Na2Bi2Ti3O10 (Pc) by r2SCAN+rVV10 → calculated bandgap 2.9 eV
W4TeS7 (R3m) by HSE06 hybrid DFT → calculated bandgap 1.6 eV
double perovskite strontium aluminum niobate by HSE06 hybrid DFT → calculated bandgap 4.6 eV
tetragonal BeSb$_{2}$O$_{6}$ (P4$_{2}$/mnm) by HSE06 hybrid DFT → calculated bandgap 3.6 eV
orthorhombic LuScAl$_{2}$O$_{6}$ (Pmc2$_{1}$) by HSE06 hybrid DFT → calculated bandgap 6.4 eV
Li2Ag2Zn2GeSiO8 (P21) by HSE06 hybrid DFT → calculated bandgap 2.7 eV
triclinic Cd$_{21}$NiSe$_{22}$ (P$\bar{1}$) by HSE06 hybrid DFT → calculated bandgap 1.1 eV
orthorhombic BaAg$_{2}$TiS$_{4}$ (I222) by DD-r2SCANH with spin-orbit coupling → calculated bandgap 1.4 eV